First-principles data

When Mg3V4(PO4)6 (#2) is calculated with r2SCAN+U, the 45 component of the elastic stiffness tensor in Voigt notation is -3.1 GPa, the 46 component of the elastic stiffness tensor in Voigt notation is -2.0 GPa and the 56 component of the elastic stiffness tensor in Voigt notation is 5.0 GPa.
When Ba2SrTeO6 (C2/m) is calculated with r2SCAN, the VB1–VB2 splitting is 0.02 eV.
When ScRuAs (#189) is calculated with r2SCAN, the magnitude of CQ(Ru) is 16.4 MHz and the highest Ru NQR frequency is 4.54 MHz.
When Ru2O5 (#15) is calculated with r2SCAN, the partial DOS of Ru 4d states at EF per eV and Ru atom is 0.087 and the partial DOS of O 2p states at EF per eV and O atom is 0.038.
When Tb2Fe17C3 (#166) is calculated with r2SCAN, the partial DOS of Tb 5d states at EF per eV and Tb atom is 0.49, the partial DOS of Fe 3d states at EF per eV and Fe atom is 0.40 and the partial DOS of C 2p states at EF per eV and C atom is 0.59.
When TiMnRhGa (I-4m2) is calculated with r2SCAN, the EFG tensor eigenvalue Vzz for Ti is -0.67 ×10²¹ V/m², the Ti quadrupolar asymmetry parameter ηQ is 0.51, the magnitude of CQ(Ti) is 4.00 MHz, the highest Ti NQR frequency is 0.833 MHz, the EFG tensor eigenvalue Vzz for Mn is -0.31 ×10²¹ V/m² and the Mn quadrupolar asymmetry parameter ηQ is 0.00.
We ran r2SCAN on K5TaO4Cl2 (Amm2) and found that its ΔHf is -2.33 eV/atom.
We ran r2SCAN on CaZr2Zn6 (P6/mmm) and found that its mean Bader basin volume V_Bader of Ca is 13.1 Å^3, its mean Bader basin volume V_Bader of Zr is 16.4 Å^3 and its mean Bader basin volume V_Bader of Zn is 19.2 Å^3.
When Pd4Si (#43) is calculated with r2SCAN, the reflectance at 450 nm is 51 %, the reflectance at 550 nm is 55 %, the reflectance at 633 nm is 58 % and the reflectance at 650 nm is 59 %.
When NaAg2AlF6 (#148) is calculated with HSE06, the calculated band gap is 4.46 eV.
When Sr3W2O9 (#15) is calculated with GW (G0W0@r2SCAN), the calculated band gap is 4.78 eV.
When Sr2PdSn (Amm2) is calculated with r2SCAN, the interband ε2 at 0.5 eV is 8.7, the interband ε2 at 0.75 eV is 8.0, the interband ε2 at 1 eV is 9.5, the interband ε2 at 1.25 eV is 13, the interband ε2 at 1.5 eV is 23 and the interband ε2 at 2 eV is 8.6.